Calculated properties

Compound & System & Theory & Remark & Result \\
\hline
the reaction BH3* → BH2* + H* on Mo(321) & - & r²SCAN+rVV10//rev-vdW-DF2 & not checked against measurements & ΔE$_{rxn}$ (species adsorbed separately) -0.73 eV \\
reaction Ru(acac)* + O* → Ru(CH3C(O)CHC(CH2)O)* + OH* on Ru(10-11) & acac: acetylacetonate & r²SCAN+rVV10//rev-vdW-DF2 & this method puts whole depositions too far uphill; close to its periodic image, so may depend on the cell's size & ΔE$_{rxn}$ (species adsorbed separately) -0.07 eV \\
SiO$_{2}$(101) surface (α-cristobalite) bearing 4.9 OH/nm² as single silanols & reaction O-Hf(NEtMe)3* + OH → O-Hf(NEtMe)2(OH)* + NEtMe (ligand's substitution by a radical; following O-H* + Hf(NEtMe)4 → O-Hf(NEtMe)3* + HNEtMe; the grafted Hf is bonded to one O and one OH of the surface), cell cross-section 1.63 nm² parallel to the surface & RPBE//r²SCAN+rVV10 & not checked against measurements & ΔE$_{rxn}$ from the separated reactants to the separated products -2.37 eV \\
dissociation step *(CH₃)₂NNH₂ → *N(CH₃)₂ + *NH₂ on the (111) facet of Ir & - & r²SCAN+rVV10//rev-vdW-DF2 & not checked against measurements & ΔE$_{rxn}$ (species adsorbed separately) -0.96 eV \\